Zr3NiO in Cmcm, biaxial ε_∥ = -2%, (001) plane by DFT-PBEsol => theoretical bandgap 0.00 eV
MgRuO4 in I4_1/a by DFT-HSE06 (remark: doubtful) => theoretical bandgap 0.91 eV
cubic PdSe2 by SG4 => theoretical bandgap 0.00 eV [measured: PdSe2 (orthorhombic, Pbca): band gap = 0.4 eV (polycrystal, thermal gap, p-type)]
C5H5NSe3 in P-1, with the lattice vectors of C5H5NTe3 by HSE06+D3(BJ) => theoretical bandgap 1.53 eV
C10H10O4S2 in P-1, at a pressure of 8 GPa by HSE06+D3 => theoretical bandgap 3.47 eV
TaNbCo2Al4 in P-4m2 by AM05 => theoretical bandgap 0.00 eV
Cr3FeS4 in I-42m by DFT-HSE06 => theoretical bandgap 0.00 eV
Rb3NbSe2Te2 in Fmm2 by DFT-PBEsol => theoretical bandgap 1.39 eV
Pb2SnS3 in Immm by DFT-PBEsol => theoretical bandgap 0.00 eV
HgSnSTe in P2/m by HSE03 => theoretical bandgap 0.00 eV
ZnS in P6_3mc, at a pressure of 7.5 GPa by DFT-HSE06 => theoretical bandgap 3.80 eV [measured: ZnS (sphalerite, F-43m) at ambient pressure: band gap = 3.6 eV (at Γ)]
Hf3Nb3Pt2 in Pmm2, -4.5% uniaxial strain parallel to [010] by DFT-HSE06 => theoretical bandgap 0.00 eV
TiCo7 in P-6m2, biaxial ε_∥ = -0.75%, (0001) plane by DFT-r2SCAN (remark: doubtful) => theoretical bandgap 0.00 eV
SnTe2 in P6_3mc, biaxial ε_∥ = -1%, (0001) plane by SCAN => theoretical bandgap 0.00 eV
USSe in Pnma, +1.5% uniaxial strain parallel to [100] by MVS (remark: doubtful: so small a gap may close between the k-points) => theoretical bandgap 0.10 eV
Rh4PtNi in Pm by HSEsol => theoretical bandgap 0.00 eV